Formula; Symmetry; System; Functional; Remark; Effective mass of electrons [mₑ]; expt.
InGeO₃; P-31m; -; PBEsol+D3; -; 0.23; -
AlTlCs₂Cl₆; Fm-3m; +1.5% biaxial strain in (111), no Poisson relaxation; r²SCAN; doubtful; 0.47; -
niobium(V) oxide (Nb₂O₅); Pmma; -1% (001) biaxial strain; GGA-PBEsol; -; 0.52; unstrained Nb2O5 (phase not stated): electron mass 3 m_e (density-of-states)
ordered C₂Se₀.₅S₂.₅; Pc; P = 2 GPa; HSE06+D3; -; 0.79; -
LuLa₃Mg₂O₈; Amm2; -; r²SCAN; -; 0.56; -
chrysene (C₁₈H₁₂); -; P = 2 GPa; HSE06+D3; -; 0.99; -
ZrTeS₄; P2/m; -; r2SCAN+rVV10; doubtful; 0.50; -
C₁₂H₂₄N₂S₂; P-1; P = 4.5 GPa; r2SCAN+rVV10; -; 2.54; -
ZnAg₂Br₂I₂; P1; -; GGA-PBEsol; -; 0.23; -
C₂₂H₁₀Cl₄N₂; P-1; P = 6 GPa; r2SCAN+rVV10; -; 0.98; -
C8H4N2O2; P21/c; -; HSE06+D3; doubtful; 2.80; -
Mg4P2ClI; R-3m; -; GGA-PBEsol; -; 0.31; -
sodium peroxide (NaO); P6₃/mmc; -; GLLB-SC; -; 0.97; -
Sr2SH2; P-3m1; -; r²SCAN; -; 0.61; -
magnesium metasilicate (MgSiO₃); P2₁/c; +1% (100) biaxial strain; DFT-LDA; -; 0.43; -
C6H18Cl4P2Si; P21/c; at 1 GPa; rVV10; doubtful; 2.52; -
Cd2Mg6S5Te3; P3m1; -0.5% biaxial strain in the (0001) plane; r²SCAN; -; 0.29; -
SZO (SrZrO₃); Cmcm; P = 5 GPa; GGA-PBEsol; -; 0.60; -
Sn2TiO4; P42/mbc; +1.5% biaxial strain in the (001) plane; r²SCAN; -; 1.25; -
Sc2In2GaN5; R-3m; -; optB88-vdW; -; 0.18; -
KSeO4; P-1; +0.75% uniaxial strain along [100]; r²SCAN; -; 1.64; -
AgSeO₃; P2₁/m; -; HSE; doubtful; 1.68; -
Na2YBiO4; P2/m; -; GGA-PBEsol; -; 0.45; -
LaOH; F-43m; -; vdW-DF3-opt1; -; 0.99; -
Se; R-3; at 1.5 GPa; r2SCAN+D3(BJ); -; 0.33; -
NiInLi₂F₈; Cmmm; -; rev-vdW-DF2; doubtful; 3.13; -
NiHgC6N6; Fm-3m; -; SG4; -; 1.48; -
C₂₄H₂₈N₂O₄; C2/c; -; HSE06+D3(BJ); -; 1.71; -
BiLaRb₂S₄; P2/m; -; r²SCAN; -; 0.43; -
SnPbS₃; Cmcm; -; HLE17; -; 0.84; -
Ti₃La₄O₁₂; R-3; sheared by +1.8% between the [11-20] and [1-100] axes; r²SCAN; -; 1.72; -
Cd₃STe₂; Imm2; -; SOGGA; -; 0.07; -